Formula; Symmetry; Method; Remark; C44 [GPa]; max. atomic spin moment m_s [μ_B]; Hill-averaged Poisson ratio
trigonal Mn2GeI6; #162; rVV10; not the ground state; 6.88; 4.517; 0.287